According to r2SCAN, Cu4AuZn (space group P6/mmm) has a field gradient Vzz (Au) of -7.97 ×10²¹ V/m² and a field gradient's asymmetry (Au) of 0.00. According to r²SCAN+rVV10, C4H4O4N2 (space group P21/c) has a vibrational free energy (1000 K) of -17 meV/atom.